Calculations on ordered Ta₀.₅Nb₀.₅TiSi₄ [Amm2, No. 38] with PET-OMAD-S (machine-learned potential) yield an E_f of -0.58 eV atom⁻¹.
With r²SCAN, we obtain for AuAg2CuIn12 [Pmm2] an E_f of -0.03 eV atom⁻¹.
Calculations on HfN₃TiV [P-3m1, No. 164] (P-3m1 order with 33% unlike pairs) with PET-MAD-S 1.6 (machine-learned potential) yield an E_f of -1.70 eV atom⁻¹.
With PBE, we obtain for Dy3Ni7Ge4 [Pnnm] an E_f of -0.58 eV atom⁻¹.
With LDA, we obtain for B₂NP [P-3m1, No. 164] an E_f of 0.94 eV atom⁻¹.
With AM05, we obtain for α-manganese sulphate (spins ferromagnetic) an E_f of -1.43 eV atom⁻¹. In the lab, MnSO4 (Cmcm) shows a formation enthalpy of -1064 kJ/mol (298 K).
With PBE, we obtain for AuNi₃ [Fm-3m, No. 225] an E_f of 0.16 eV atom⁻¹.
With PET-OMat-S (machine-learned potential), we obtain for Au₅HI₄ [I4/mmm, No. 139] (remark: doubtful: it includes the strain energy of another functional's geometry) an E_f of 0.00 eV atom⁻¹.
With PBE, we obtain for titanium digermanide (TiGe₂) [Immm, No. 71] an E_f of -0.27 eV atom⁻¹.
Calculations on H₄N₂TeZn [P2₁, No. 4] with PBEsol yield an E_f of -0.26 eV atom⁻¹.
With PET-OMAD-S (machine-learned potential), we obtain for MoNb₂ [Fmmm, No. 69] an E_f of -0.04 eV atom⁻¹.
With PBE, we obtain for ordered Mg₀.₅Cd₀.₅S [P4/mmm, No. 123] an E_f of -0.96 eV atom⁻¹.
With PBE, we obtain for C₈Si₇Zr [P3m1, No. 156] an E_f of -0.17 eV atom⁻¹.
With LDA, we obtain for GaIn₂P₂Sb [I4mm, No. 107] an E_f of 0.09 eV atom⁻¹.
Calculations on Rb2LiLuCl6 [R-3m] with LDA yield an E_f of -2.29 eV atom⁻¹.
Calculations on N₈PbSi₅ [R-3m, No. 166] with PBEsol+D3(BJ) (remark: doubtful: it includes the strain energy of another functional's geometry) yield an E_f of -0.68 eV atom⁻¹.
With BLYP, we obtain for ordered CdS₀.₅Se₀.₅ [Cm, No. 8] (Cm order with 44% unlike pairs) (remark: doubtful: it includes the strain energy of another functional's geometry) an E_f of -0.65 eV atom⁻¹.
Calculations on Cd₂CrGe₂ [Imm2, No. 44] with PBEsol yield an E_f of 0.38 eV atom⁻¹.
With PBE, we obtain for CdHg4Se5 [I-4m2] an E_f of -0.28 eV atom⁻¹.
Calculations on IrRuSi₂ [Pmn2₁, No. 31] with r²SCAN (remark: doubtful: it includes the strain energy of another functional's geometry) yield an E_f of -0.69 eV atom⁻¹.
Calculations on CrO₁₂OsW₂ [Imm2, No. 44] with SCAN (remark: doubtful: it includes the strain energy of another functional's geometry) yield an E_f of -1.69 eV atom⁻¹.
Calculations on Ni₃Pd₃Ti₂ [P6₃/mmc, No. 194] with PBE yield an E_f of -0.51 eV atom⁻¹.
With PBE+D3(BJ), we obtain for Mo₃Se₈Ta [P-6m2, No. 187] an E_f of -0.70 eV atom⁻¹.
Calculations on ReS₄Ta [P-6m2, No. 187] with PBE (remark: doubtful: it includes the strain energy of another functional's geometry) yield an E_f of -0.74 eV atom⁻¹.
With SevenNet-0 (machine-learned potential), we obtain for gallium orthoniobate (GaNbO₄) [Pmc2₁, No. 26] an E_f of -2.12 eV atom⁻¹.
Calculations on GdOs2As2 [P4/nmm] with PBE+U yield an E_f of -0.35 eV atom⁻¹.
Calculations on rock-salt AlAs [Fm-3m] with PBEsol yield an E_f of -0.24 eV atom⁻¹. In experiments on AlAs (F-43m), the formation enthalpy is -27.8 kcal/mol (298 K).
Calculations on InGaScAlSe6 [R3] with r²SCAN (remark: doubtful: it includes the strain energy of another functional's geometry) yield an E_f of -0.97 eV atom⁻¹.
Calculations on ordered ScIn₀.₅Ga₀.₅O₃ [P-6m2, No. 187] with PBE (remark: doubtful: it includes the strain energy of another functional's geometry) yield an E_f of -2.52 eV atom⁻¹.
Calculations on Cu₂GaO₄Sc [P-3m1, No. 164] with PBE yield an E_f of -1.81 eV atom⁻¹.
Calculations on ClPW [P-6m2, No. 187] with LDA (remark: doubtful: it includes the strain energy of another functional's geometry) yield an E_f of -0.17 eV atom⁻¹.
With PET-OMAD-S (machine-learned potential), we obtain for CHfN₂Ti₂ [P3m1, No. 156] an E_f of -1.63 eV atom⁻¹.